DFT (r2SCAN) predicts that a Zn atom (bonded to 4 O; 3.70 Å from the defect) at an O vacancy with one H 2.8 Å away (charge -1; as H on metal; the missing O was bonded to 2 Ga and 1 Zn; the metals nearest to the vacant site are Ga at 1.5 Å, Zn at 1.9 Å, Ga at 2.1 Å, Zn at 3.3 Å and Ga at 3.4 Å) in a-GaZnO (Ga:Zn = 1:1) (remark: such values missed their lab check; a learned potential made the glass; metals trap two of the electrons) has a quadrupole coupling C_Q of ⁶⁷Zn of 23.9 MHz and a field-gradient asymmetry η of 0.66.

rev-vdW-DF2//r2SCAN+rVV10 gives the reaction O-BEt2* + NH3 → O-BEt(NH2)* + C2H6 (co-reactant's ligand exchange; following O-H* + BEt3 → O-BEt2* + C2H6; the grafted B is bonded to one O of the surface) on α-cristobalite SiO2(101) with 4.9 single silanols per nm² (1.63 nm² cell) (remark: not checked against measurements) an adsorption energy before reaction (negative if bound) of -0.87 eV, a reaction energy (from the separated reactants to the separated products) of -1.17 eV, a reaction energy (from the separated reactants to the separated products, at the best site found) of -1.29 eV, a reaction energy (from the separated reactants to the adsorbed products, before desorption) of -1.14 eV and a desorption energy of the gaseous product of -0.04 eV.

DFT (r2SCAN) predicts that the tantalum interstitial (Ta_i) in cubic scandium sesquioxide [Ia-3] has a distance from the Ta atom to its nearest neighbour, O (charge +5) of 1.96 Å, a distance from the Ta atom to its nearest neighbour, O (charge +4) of 2.00 Å, a distance from the Ta atom to its nearest neighbour, O (charge +3) of 2.05 Å, a distance from the Ta atom to its nearest neighbour, O (charge +2) of 2.13 Å, a distance from the Ta atom to its nearest neighbour, O (charge +1) of 2.15 Å and a distance from the Ta atom to its nearest neighbour, O (charge 0) of 2.19 Å.

PBEsol on HSE06 geometries predicts that Rh on Al's site in alpha-Al2O3 [R-3c] (charge +2, spin 1, about C1 symmetry) has a net spin on all the Al atoms of 0.04 electrons, a net spin on all the O atoms of 1.01 electrons and a net spin on all the Rh atoms of 0.95 electrons.

harmonic transition-state theory on optB88-vdW//rev-vdW-DF2 gives the reaction Ir(acac)3* → Ir(CH3C(O)CC(CH3)O)(acac)2* + H* on Ir(211) precovered with 1.1 acac per nm² (1.82 nm² cell, acac: acetylacetonate) (remark: the same calculation in rev-vdW-DF2 missed its lab check on clean surfaces' barriers; may be too fast, as any rise to the separated fragments isn't counted) a log10 of the forward rate constant in s⁻¹ (200 °C) of 4.1, a log10 of the forward rate constant in s⁻¹ (300 °C) of 5.7 and a log10 of the forward rate constant in s⁻¹ (400 °C) of 6.9.

r2SCAN+rVV10 predicts that a surface Hf atom (bonded to 6 O and H; 1.7 Å below the adsorbate-free surface's top heavy atom; one of 2 alike) beside intact adsorbed SiH2(NMe2)2 on hydroxylated m-HfO2(-111) with terminal and bridging OH coverages of 2.3 and 2.3 nm⁻² (coverage = 0.76/nm2) (remark: a bond of the surface opens) has a shortest bond length Hf-O of 1.99 Å, a longest bond length Hf-O of 2.25 Å and a bond length Hf-H of 2.02 Å.

DFT-LDA predicts that Sr-Ge co-doped wurtzite AlN with 25% Sr and 25% Ge on the cation sites (unstressed, disorder represented by a single Al24Sr12Ge12N48 quasirandom cell) (remark: the same calculation in r2SCAN+rVV10 missed its lab check) has an optical permittivity perpendicular to c of 5.60 and an optical permittivity along c of 5.68.

rev-vdW-DF2 gives the band of the Si-H stretch of SiH3 bonded to O (the 3rd highest in wavenumber of 3 such; one mode per cell) at the reacting site before the step O-H* + O-SiH3* → (O)2SiH2* + H2 (earlier: SiH3(NiPr2) binds at O-H and loses NiPr2 as HNiPr2) on amorphous InGaZnO4 surface carrying 6.9 × 10¹⁴ OH/cm² (lateral cell size 1.2 nm²) (remark: not checked against measurements; one small patch, and a learned potential made the glass) an infrared intensity (per cell, field normal to the surface) of 1.2 km/mol.